r2SCAN molecular dynamics gives the recoil ejection of SiCl from the surface of H-terminated Si(100)-(2×1) (initially one H per dimer atom) with 3.4 H atoms per nm² replaced by Cl (single trajectory, recoil energy 10.13 eV, whole SiCl group kicked along the outward surface normal, 3 Si–Si bonds to the surface, group's Si atom 1.96 Å below the topmost atom, 1.18 nm² cell, 0 K) a maximum displacement magnitude among slab atoms when the SiCl has just cleared the surface of 1.05 Å.
DFT (r2SCAN) gives an O atom (bonded to 2 In and 1 Ga; 2.96 Å from the defect) at an O vacancy holding one H (charge +1; as H on metal; the missing O was bonded to 2 In and 1 Ga; nearest metals Ga at 2.0 Å, In at 2.4 Å, In at 2.7 Å, In at 3.1 Å and In at 3.3 Å) in amorphous In-Ga-Zn-O (In:Ga:Zn = 10:1:1) (remark: not checked against measurements; a learned potential made the glass; without the cell's charged background, about 0.2 eV higher per unit of positive charge; with the core hole its sign may differ) an O 1s binding energy shift in the initial-state approximation, relative to the O mean in the pristine film of 0.01 eV and an initial-state chemical shift of the O 1s XPS binding energy from the same atom's defect-free value of 0.15 eV.
DFT (r2SCAN) gives Cl_i in an Mo(110)/a-Al2O3/Mo(110) stack (2.6 Å from the outermost atomic plane of the electrode at interface 1, 8.9×10¹³ cm⁻²) (remark: one site in one model; only its sign was checked against measurements) a shift of the metal/oxide barrier for electrons (positive toward higher effective work function) of 0.20 eV.
r2SCAN+rVV10 gives the reaction Zr(acac)* + F* + Sn(acac)2(g) → Zr(acac)2* + SnF(acac)(g) at the added Zr atom (originally bonded to 6 F) on β-ZrF4(100) with one added ZrF4 unit (1.54 nm² cell) (remark: not checked against measurements) a reaction energy of the ligand uptake step of -0.75 eV.
HSE06 on r2SCAN geometries gives a Zn atom (bonded to 4 O; 3.49 Å from the defect) at interstitial H (charge -1; as H on metal; nearest metals Ga at 1.5 Å, Ga at 2.3 Å, Zn at 2.5 Å, Zn at 3.0 Å and Ga at 3.1 Å) in amorphous In-Ga-Zn-O (In:Ga:Zn = 1:1:4) (remark: such values missed their lab check; a learned potential made the glass; usually not the lowest form at this charge) a C_Q (e²qQ/h) of ⁶⁷Zn of 24.7 MHz.
DD-RSH-CAM predicts that Mg on Nb's site in B-Nb2O5 [C2/c] (remark: this charge state isn't settled) has a minimum Mg–O interatomic distance in charge state -1 of 1.95 Å, a magnitude of the Mg displacement from its lattice site for defect charge -1 of 0.22 Å, a minimum Mg–O interatomic distance in charge state -2 of 2.01 Å, a magnitude of the Mg displacement from its lattice site for defect charge -2 of 0.18 Å, a minimum Mg–O interatomic distance in charge state -3 of 1.98 Å and a magnitude of the Mg displacement from its lattice site for defect charge -3 of 0.12 Å.
DFT (LDA) gives the antipolar Pbca phase of ZrO2 with 3.12% of the cations replaced by Al, another 3.12% by Gd and 1.56% of the O atoms removed for charge compensation (fully relaxed Zr30AlGdO63 supercell, one special quasi-random structure) (remark: not checked against measurements) a smallest pseudocubic lattice constant of 4.992 Å, an intermediate pseudocubic lattice parameter of 5.040 Å and a long-axis lattice parameter of the pseudocubic cell of 5.203 Å.
DFT (r2SCAN) predicts that an In atom (bonded to 5 O; to 6 O without the defect; 3.03 Å from the defect) at an O vacancy (charge +2; the missing O was bonded to 4 In; nearest metals In at 1.9 Å, In at 2.3 Å, In at 2.6 Å, In at 2.8 Å and In at 3.0 Å) in amorphous In2O3 (remark: such values missed their lab check, which had only other elements; a learned potential made the glass) has a ¹¹⁵In C_Q of 190 MHz and a quadrupole asymmetry parameter η of 0.63.
r2SCAN on r2SCAN+rVV10 geometries predicts that reacted CO (turned into CH2NO (with NH2 from the slab, on Si)) on β-Si3N4(0001) with 6.0 NH2 and 6.0 NH per nm² (coverage 0.67 per nm²) (remark: other products may be lower) has an adsorption-induced vacuum level shift ΔE_vac (relative to the surface without adsorbate) of 0.25 eV.
harmonic transition-state theory on optB88-vdW//rev-vdW-DF2 gives MoO2Br2* → MoO2Br* + Br* on Mo(110) already carrying 3.6 × 10¹⁴ C2H5/cm² (surface cell area 1.12 nm²) (remark: the same calculation in rev-vdW-DF2 missed its lab check on clean surfaces' barriers; the barrier may be too high, as the path starts above the reactants' lowest state; the saddle has no imaginary mode on a rigid slab; the layer rearranges into a higher form than its reference, and a lower one may exist; may be too fast, as any rise to the separated fragments isn't counted) a log10 of the reactive uptake coefficient at 300 °C, excluding site blocking by the layer of 0.0.
scalar-relativistic r2SCAN gives a single gas-phase pair of neutral He and S atoms (lowest-energy electronic solution found, head-on encounter, energy as E_CM) (remark: not checked against measurements) a distance of closest approach r_0 at E = 1 eV of 1.826 Å, a distance of closest approach r_0 at E = 3 eV of 1.225 Å, a distance of closest approach r_0 at E = 10 eV of 0.932 Å, a distance of closest approach r_0 at E = 30 eV of 0.731 Å, a distance of closest approach r_0 at E = 100 eV of 0.523 Å and a distance of closest approach r_0 at E = 300 eV of 0.3394 Å.
DFT (r2SCAN) gives a vacancy of Ga in CuAu-I ordered InGaAs2 [P-4m2] (net spin 0 μB at charge -1 and 1 μB at charge -2) (remark: the spin is unsure; may be a broken-symmetry spin state; depends on the cell's size; such energies were too low in their lab check) an E_abs for hole photoemission to the valence band from q = -1 (vertical) of 0.29 eV.
PBE0-D3(BJ)/SMD//B3LYP-D4 with no outer waters gives the aqueous conversion of [Hf(SO4)2(H2O)4] (dodecahedral, singlet, ligand bound by 4 sulfuryl O) to [Hf(SO4)2(H2O)6] (square antiprismatic, singlet, ligand bound by 2 sulfuryl O) (balanced by liquid water; ligand, in any protonation state: sulfate) (remark: not checked against measurements) a standard Gibbs energy difference (products − reactants) at 25 °C of 19.6 kJ mol⁻¹.
rev-vdW-DF2 predicts that the Rh(C2H5)(PF3)2 adsorbate on the Al/Rh-terminated RhAl(110) facet has a nearest-neighbour Rh_ads–Al_surf distance of 2.51 Å, a shortest Rh(adsorbate)–Rh(surface) bond length of 2.83 Å, a rhodium–carbon bond length in the adsorbate of 2.22 Å, a d_C–C of the adsorbed species of 1.51 Å, a maximum Rh-P bond length within the adsorbate of 2.20 Å and a maximum F-P bond length within the adsorbate of 1.59 Å.
hybrid DFT (HSE06) predicts that O vacancy decorated with 2 H atoms near the (001) interface of monoclinic HfO2 on amorphous SiO2 (distance to interface 2 = 0.5 Å, in m-HfO2) (remark: one site in one model; a nearby site is lower; a lower state of another sort isn't counted; includes a wider rearrangement of the stack; this method missed its lab check) has a trap level E_t(+2/0) above E_V of monoclinic HfO2 of 2.96 eV.
DFT (r2SCAN) gives polar orthorhombic (Pca21) Hf0.5Zr0.5O2 ((001) film at -3% biaxial strain, one quasi-random Hf16Zr16O64 cell, uniform polarization reversal with the polar and spacer layers swapping roles) (remark: the same calculation in r2SCAN+rVV10 missed its lab check; real films switch at far lower fields) a theoretical intrinsic coercivity from the steepest slope of the polarization-reversal path, forward of 16.5 MV/cm and an intrinsic coercive field for backward switching, from the steepest slope of the energy path of 16.5 MV/cm.